[PBEsol] rock-salt SnSe (Fm-3m), Cd substituting for Sn, 1 in 16: computed energy gap between occupied and unoccupied states = 0.000 eV